pristine Rh(111), surface Rh atom (bonded to H and 9 Rh; level with the adsorbate-free surface's top heavy atom; one of 4 alike) beside reacted SiH3 (split into SiH (on Rh) and 2 × H (on Rh)), adsorbate coverage of 1.01 per nm² by r²SCAN ΔSCF on r²SCAN+rVV10 geometries (remark: its lab check passed, but had no case like this; other products may be lower) => core-level Rh 3d5/2 binding energy (from the Fermi level, calibrated to one measured line) 306.82 eV, core-level Rh 3d5/2 binding-energy shift (relative to the substrate's own line) -0.40 eV, initial-state part of the Rh 3d5/2 shift (relative to the substrate's own line) -0.45 eV, final-state (screening) part of the Rh 3d5/2 shift (relative to the substrate's own line) 0.05 eV
a-SiO₂ with an OH site density of 4.1 sites/nm², reaction Ru(dmbd)(CO)3 → Ru(dmbd)(CO)2* + CO (Ru(dmbd)(CO)3 = tricarbonyl(2,3-dimethylbutadiene)ruthenium) at a full inhibitor layer of butylphosphonic acid (bound by BuPO3H2 + OH* → PC4H10O3* + H2O; 3.4 per nm²), less one molecule per cell,, 1.45 nm² surface unit cell by optB88-vdW//r²SCAN+rVV10 (remark: not checked against measurements; a spectator ligand has slipped on or left its metal; one patch of a glass that a learned potential made; the slab has a lower form) => reaction energy (from the separated reactants to the separated products) 1.57 eV
AlEt3 adsorbed on bare Ti(0001), 0.84 intact molecules per nm² by rev-vdW-DF2 (remark: the same calculation in r2SCAN+rVV10 missed its lab check; the program warned about an electronic state; counts from the monomer, though the vapour can be largely dimers; at best metastable, as a reacted form is lower in r2SCAN+rVV10) => adsorption energy (negative if bound) -2.62 eV
LuNi2Ge2 [I4/mmm] by r²SCAN with spin–orbit coupling + Boltzmann transport (remark: the same calculation in r2SCAN missed its lab check) => phonon-limited resistivity at 295 K (along a) 30.9 μΩ cm, phonon-limited resistivity at 295 K (along c) 16.0 μΩ cm, phonon-limited resistivity at 295 K (averaged over directions) 23.6 μΩ cm
elementary step *SiIOC(CH₃)(CHC(CH₃)(O)) → *acac + *SiI over NiSi₂(111) (Si-terminated), acac: acetylacetonate by RPBE//rev-vdW-DF2 (remark: not checked against measurements) => reaction energy (each species adsorbed separately) 0.27 eV
reaction Ir(MeCp)(chd)(g) + 12 NH3(g) → Ir(s) + 12 HCN(g) + 39/2 H2(g), chd: 1,3-cyclohexadiene by optB88-vdW//rev-vdW-DF2 (remark: this method missed its lab check, putting depositions too far uphill) => electronic reaction energy 23.58 eV, reaction free energy with each gas at 1 bar (200 °C) 7.11 eV, reaction free energy with each gas at 1 bar (300 °C) 4.62 eV, reaction free energy with each gas at 1 bar (400 °C) 2.08 eV
gaseous Hf(GeH3)Cl3, name: trichloro(germyl)hafnium by binary-encounter-Bethe (BEB) theory on Hartree-Fock orbitals with an ωB97M-V threshold (remark: not checked against measurements; Hartree-Fock's electronic state may differ from DFT's) => electron-impact ionization rate coefficient (Maxwellian electrons, kT = 2 eV) 3.4e-16 m³/s, electron-impact ionization rate coefficient (Maxwellian electrons, kT = 3 eV) 3.2e-15 m³/s, electron-impact ionization rate coefficient (Maxwellian electrons, kT = 5 eV) 2.3e-14 m³/s, electron-impact ionization rate coefficient (Maxwellian electrons, kT = 10 eV) 1.2e-13 m³/s
free-standing (111) slab of polar orthorhombic (Pca21) ZrO₂ with 5 cation layers, polar axis ∥ c, biaxial strain ε = -3%, 1 × (OH⁻ on the +P face, H⁺ on the −P face) added per 43 Å² surface cell by one-shot HSE06 on r²SCAN+rVV10 orbitals and geometries (remark: not checked against measurements; rough, as the bare film leaves this phase) => energy change from the bare film (per pair of charges put on the faces, taking up H2O, negative if favorable) -1.111 eV
the gas-phase ion-pair formation e⁻ + RhOCl → RhO⁺ + Cl⁻ + e⁻ by r²SCAN-D4//ωB97X-D3(BJ) (remark: not checked against measurements) => thermochemical threshold energy at 0 K 8.75 eV
gas-phase dissociation cyclohexene → C6H9 (SMILES [CH]1C=CCCC1) + H by ωB97M-V//ωB97X-D3(BJ) (remark: not checked against measurements) => bond dissociation energy at 0 K 3.53 eV
wurtzite GaN, interstitial Fe atom (Feᵢ), charge +2, spin 2, about Cs symmetry, nucleus: Ga with 4 N at 1.89 to 2.06 Å and 1 Fe at 2.52 Å, 2.52 Å from the atom with the most spin, mean of 2 alike by r²SCAN on HSE06 geometries (remark: the sign means little, as η is near 1) => quadrupole coupling eQVzz/h of ⁶⁹Ga 33.7 MHz
unimolecular decomposition of WCl₅(C₂H₄)(g) to WCl₄(C₂H₄)(g) and Cl(g) by B2GP-PLYP-D3(BJ)//ωB97X-D3(BJ) (remark: not checked against measurements; a ground state's spin is unsure) => bond dissociation energy at 0 K 2.53 eV
InGaZnO₄ with an amorphous structure, In atom (neighbours O at 2.05, 2.06, 2.13 and 2.39 Å; H at 1.91 Å; nearest metal Zn at 3.17 Å; 1.86 Å from the defect) at an O vacancy holding one H (charge +1; as H on metal; the missing O was bonded to 3 In and 1 Ga; nearest metals In at 1.9 Å, In at 2.1 Å, Ga at 2.4 Å, In at 2.4 Å and Ga at 3.3 Å) by HSE06 on r²SCAN geometries (remark: such values missed their lab check, which had only other elements; a learned potential made the glass; includes a lasting rearrangement of the glass) => quadrupole coupling C_Q of ¹¹⁵In 290 MHz, field-gradient asymmetry η 0.77
aqueous [Ru(C3H4N2)(OH)(H2O)4]²⁺, octahedral, doublet, ligand bound by 1 ring N, protonated at ring N; ligand, in any protonation state: imidazole by ωB97M-V/SMD//B3LYP-D4 with no outer waters => intrinsic atomic orbital charge on Ru 1.31 e, intrinsic atomic orbital charge on the imidazole ligand 0.32 e, mean intrinsic atomic orbital charge per water ligand 0.20 e, intrinsic atomic orbital charge on the hydroxide ligand -0.45 e, intrinsic atomic orbital charge on the most positive H 0.449 e, spin population on Ru 0.85
hydroxylated α-Al₂O₃(0001) slab carrying 15.3 bridging OH groups per square nanometer of surface, C atom (bonded to H, O and 2 C) of intact adsorbed AlMe2(OiPr), adsorbate coverage of 0.73 per nm² by PBEsol ΔSCF on r²SCAN+rVV10 geometries (remark: not checked against measurements) => core-level C 1s binding-energy shift (relative to C bonded to H, O and 2 C in gaseous AlMe2(OiPr)) -1.37 eV
Sc–Kr pair (neutral atoms, isolated), spin-polarized (unrestricted), lowest state found by scalar-relativistic MP2 (remark: unlike r2SCAN's) => net number of unpaired spins (1.2 Å apart) 1